Calculated properties

[r2SCAN] BaRhSO6 [P312, No. 149]: a-axis length = 4.936 Å, c = 5.703 Å, ρ = 5.082 g/cm³, average nearest-neighbour interatomic distance = 1.820 Å, d_min(Ba–first shell) = 2.656 Å, distance from Ba to its farthest first-shell neighbor = 2.656 Å
[r²SCAN+D3(BJ)] CTe2 (carbon ditelluride) [Cmce, No. 64]: a-axis length = 7.017 Å, unit cell dimension b = 6.337 Å, c = 9.217 Å, ρ = 4.331 g/cm³, average nearest-neighbour interatomic distance = 1.907 Å, d_min(C–first shell) = 1.907 Å
[r2SCAN] In4GaAlN6 [P3]: a-axis length = 5.902 Å, c = 5.538 Å, ρ = 6.362 g/cm³, average nearest-neighbour interatomic distance = 2.006 Å
[r²SCAN+rVV10] hexagonal boron nitride: a-axis length = 2.501 Å, c = 6.532 Å, ρ = 2.329 g/cm³, average nearest-neighbour interatomic distance = 1.444 Å; vs experimental value: a = 2.51, c = 6.69 Å (hexagonal, graphite-like (B12)), density 2.25 g/cm³ (layered, graphite-like)
[r2SCAN] VPd5 [Cmmm], -1.6% biaxial strain in the (100) plane: a-axis length = 3.965 Å, unit cell dimension b = 11.47 Å, c = 3.837 Å, ρ = 11.10 g/cm³, average nearest-neighbour interatomic distance = 2.676 Å, d_min(V–first shell) = 2.679 Å
[PBEsol] MnPd2 [Pnma, No. 62]: a-axis length = 5.397 Å, unit cell dimension b = 3.931 Å, c = 8.040 Å, ρ = 10.43 g/cm³, average nearest-neighbour interatomic distance = 2.655 Å
[r²SCAN+D3(BJ)] Sb8Se9 [R-3m, No. 166], -1% biaxial strain in the (0001) plane: a-axis length = 4.017 Å, c = 100.0 Å, ρ = 6.005 g/cm³, average nearest-neighbour interatomic distance = 2.827 Å, d_min(Se–first shell) = 2.783 Å, distance from Se to its farthest first-shell neighbor = 2.985 Å
[r2SCAN] Ta4CoNi [Cmme]: a-axis length = 4.905 Å, unit cell dimension b = 8.701 Å, c = 8.668 Å, ρ = 15.11 g/cm³, average nearest-neighbour interatomic distance = 2.550 Å